PBEsol predicts that a freestanding sheet of ZrPtS2Se2 (biaxial in-plane strain ε = +3.2%) (remark: doubtful: the k-points may have missed a band edge, or a crossing of bands) has an average electron effective mass of 0.44 m0.
LDA gives ZrCoAs (No. 216) (remark: doubtful) an average electron effective mass of 2.27 m0.
PBEsol gives Zn4S2SeTe (No. 156) an average electron effective mass of 0.12 m0.
PBEsol gives K2Na2OCl2 (No. 139) an average electron effective mass of 0.44 m0.